First-principles data

r2SCAN meta-GGA run on CaZnCl4, 2D slab, +3% biaxial strain in its plane finished: ionization energy = 8.21 eV
DFT-LDA run on Hf2ZrSnS8, 2D slab finished: ionization energy = 6.63 eV